clean MgO(100), surface Mg atom (bonded to 5 O; 2.2 Å below the adsorbate-free surface's top heavy atom) beside reacted NF3 (split into FN (on Mg and O) and 2 × F (on Mg)), coverage = 0.71/nm2 / HSE06 ΔSCF on r2SCAN+rVV10 geometries (remark: its lab check passed, but had no case like this; other products may be lower) / magnesium 2p3/2 core-electron binding energy shift (ΔCEBE) from the same level in the substrate: 0.53 eV
uncovered (111) face of palladium, Mg atom (in C5H5Mg; bonded to 5 C, and to 3 Pd of the surface) of reacted MgCp2 (split into C5H5Mg (on Pd) and C5H5 (on Pd)), coverage = 0.95/nm2 / r2SCAN ΔSCF on r2SCAN+rVV10 geometries (remark: not checked against measurements; other products may be lower) / core-level Mg 2p3/2 binding-energy shift (relative to Mg bonded to 10 C in gaseous MgCp2, after adding the adsorbate-free surface's work function): -2.03 eV / initial-state part of the Mg 2p3/2 shift (relative to Mg bonded to 10 C in gaseous MgCp2, after adding the adsorbate-free surface's work function): 0.52 eV / final-state (screening) part of the Mg 2p3/2 shift (relative to Mg bonded to 10 C in gaseous MgCp2, after adding the adsorbate-free surface's work function): -2.55 eV